r²SCAN+rVV10 run on unsupported 6-cation-layer (111) slab cleaved from ferroelectric o-ZrO2 (Pca21), polar axis c, 1×2 cell, with 2 × (OH⁻ added on the positive face and H⁺ added on the negative face), doped with 1 Si for Zr per 92 Å² cell, dopants in the outermost cation layer at the polarization's negative face (remark: this method missed its lab check) finished: dopant segregation energy referenced to the film's central layers (negative when segregation is favoured) = -1.466 eV per Si
PBEsol on r²SCAN+rVV10 geometries run on slab model of the tetragonal Hf0.5Zr0.5O2 (101) surface (P42/nmc, free-standing, 6 cation layers), indexed on a 3.6 × 3.6 × 5.2 Å cell, Hf and Zr in alternate planes, bare, doped with 1 Si for Hf per 45 Å² cell, dopants in the outermost cation layer (remark: the same calculation in r2SCAN+rVV10 missed its lab check; the doped film is only metastable) finished: dopant segregation energy referenced to the film's central layers (negative when segregation is favoured) = -0.201 eV per Si